Computed values

Q: What does r2SCAN give for Rh2AuAl (P4/mmm)?
A: The volume is 14.6 Å³ per atom.